evGW0@PBEsol run on POF in No. 33 finished: calculated Eg (direct) = 6.480 eV
DD-RSH-CAM run on In2Ga3AlP6 in No. 115 finished: calculated Eg (direct) = 2.133 eV